Formula & Space group & Case & Theory & Result \\
\hline
CoCuInSb & Pmn21 & - & PBEsol & transverse sound velocity v$_t$ of the polycrystalline aggregate 2.294 km s⁻¹; elastic Debye temperature θ$_D$ 301.6 K \\
Ta$_5$MoSi$_8$ (tantalum molybdenum silicide) & Amm2 & - & r2SCAN & heat of formation -0.33 eV atom⁻¹ \\
F1 Se1 Y1 & P4/nmm & neutral missing fluorine atom, pure-element reservoirs, 24-atom supercell & r2SCAN & ΔE$_f$ 6.22 eV \\
Cs$_2$AgF$_4$ (cesium silver fluoride) & I4/mmm & (100)-oriented surface, 11.1 Å thick layer & PBEsol & surface formation energy 0.24 J/m2 \\